Calculated properties

We ran RPBE ΔSCF on r²SCAN+rVV10 geometries on a surface Ag atom (bonded to 9 Ag, and to Ti of the adsorbate; level with the adsorbate-free surface's top heavy atom; one of 2 alike) beside the adsorbed product of the step TiCl4 → TiCl3* + Cl* on pristine silver (111) substrate (areal coverage of 0.87 per square nanometer) (remark: its lab check passed, but had no case like this; the product may have lower forms) and found that its core-level Ag 3d5/2 binding energy (from the Fermi level, calibrated to one measured line) is 368.20 eV and its core-level Ag 3d5/2 binding-energy shift (relative to the substrate's own line) is -0.12 eV.